According to r2SCAN+rVV10, Rb3Nb2S11 [P21/c] has a Rb 4p electron count per atom (filled states) of 6.0, an occupied Rb 4p band center relative to the valence band maximum of -10.58 eV, a Nb 4d electron count per atom (filled states) of 3.9, a S 3p electron count per atom (filled states) of 4.4 and an occupied S 3p band center relative to the valence band maximum of -3.00 eV.